## a single Ir adatom on Cu(100) under 3% of biaxial compression
PBEsol results
remark: the same calculation in r2SCAN+rVV10 missed its lab check on metal adatoms
E_b of the adatom relative to the free atom (negative = bound): -5.660 eV

## single Ag adatom on a pseudomorphic Ag monolayer on Ru(0001)
r2SCAN+rVV10 results
remark: this method missed its lab check on metal adatoms; the added element's arrangement is assumed
E_b of the adatom relative to the free atom (negative = bound): -2.473 eV